Simulation summary

CaRu4Sb12 (space group Im-3) by GGA-PBEsol → polycrystalline P-wave velocity 4.459 km/s, transverse acoustic velocity vT in polycrystalline form 2.336 km/s, θD from elastic constants 267.8 K
N3V4 (space group I4/mmm), lattice fixed to that of Nb4N3 by GGA-PBEsol → density of states N(E) averaged over approximately EF ± 0.2 eV 0.972 states/eV per atom
Al2Fe3Ge (space group P-3m1) by LDA → transverse acoustic velocity vT in polycrystalline form 4.115 km/s, θD from elastic constants 611.4 K
Mn4PbSi3Sr2 (space group Amm2) by GGA-PBEsol → atomic volume 18.4 A^3/atom
AlCr2O6Sc (space group R3) by rigid-ion Morse (force field) → Hill-averaged shear modulus GH 113.8 GPa, aggregate Young's modulus Y (VRH) 294.9 GPa, second-order elastic constant C11 401.2 GPa, second-order elastic constant C12 169.7 GPa, second-order elastic constant C13 162.3 GPa, second-order elastic constant C33 371.6 GPa
CdHg3STe3 (space group Amm2) by PET-OMat-S (machine-learned potential) → formation energy per atom -0.20 eV per atom
Ge2MoZr2 (space group P4/mbm), +3% (100) biaxial strain, out-of-plane dimension fixed by r²SCAN → strain-induced change in total energy 30.95 meV per atom, ⟨σ∥⟩ (tension positive) 8.819 GPa
Cs2SnGeI6 (space group R3m), +1% uniaxial strain along [11-20] by GGA-PBEsol → atomic volume 43.1 A^3/atom
FeMnPtTi (space group Pmmm), uniaxial strain ∥ [001]: -2.4% by GGA-PBEsol → largest Fe–ligand distance in the first coordination shell 2.742 Å, ⟨ε⊥⟩ 0.902 %
CGe3Pb4 (space group P3m1) by r²SCAN → formation energy per atom 0.56 eV per atom
AgF6GeTl (space group F-43m) by GGA-PBEsol (remark: doubtful) → directionally averaged hole effective mass (harmonic mean) 2.539 mₑ
MgO3V (space group Cmcm) by SevenNet-0 (machine-learned potential) → compression modulus 100 GPa
Ba3Al2In4 (space group C2/m) by GGA-PBEsol → lowest zone-centre optic mode frequency (negative when imaginary) 32.92 cm-1
LaAuAl (space group C2/m) by GGA-PBEsol → atomic volume 24.3 A^3/atom
BeHgSe4Zn2 (space group R3m) by r²SCAN → electron band mass 0.11 mₑ
Hg3Mg3S4Se2 (space group P3m1) by PET-OMAD-S (machine-learned potential) (remark: without LO-TO splitting) → highest Γ-point phonon frequency 347 cm-1
InNiPtRu (space group F-43m) by SOGGA → formation energy per atom 0.10 eV per atom
C6H8F4Hg2N2 (space group P-1) by r²SCAN+D4 (remark: doubtful) → electron band mass 1.35 mₑ
Mg8SSe7 (space group P3m1), (0001) in-plane biaxial strain of -4.5% by PET-OMat-S (machine-learned potential) → strain-induced change in total energy 27.34 meV per atom, ⟨σ∥⟩ (tension positive) -3.824 GPa
chalcopyrite cadmium silicon arsenide (space group I-42d), (100) in-plane biaxial strain of -0.75% by HSE06 → electron band mass 0.09 mₑ
GaSbO4 (space group C2/m), +0.75% shear strain between [010] and [001] by MVS → calculated smallest direct gap 2.825 eV
CFe2LaSi2Y (space group Cm) by r²SCAN → unit-cell parameter a 10.76 Å, b-axis length 3.972 Å, lattice constant c 6.943 Å, mass density 5.845 g/cm^3, mean nearest-neighbour (NN) spacing 2.169 Å, conventional unit cell angle β 128.7 deg
In2Pd5 (space group Cccm) by r²SCAN → mass density 10.80 g/cm^3, mean nearest-neighbour (NN) spacing 2.742 Å, unit-cell parameter a 6.549 Å, b-axis length 12.52 Å, lattice constant c 5.714 Å, avg. 1NN shell distance (Pd site) 2.830 Å
In6TeSe2S3 (space group P3m1) by LDA (VWN) → calculated Eg 0.00 eV